First-principles data

* HfNbC2 (space group P4/mmm): DFT-PBE (remark: doubtful) ΔH$_{mix}$ relative to HfC (Fm$\bar{3}$m) and NbC (Fm$\bar{3}$m) -2.577 meV/atom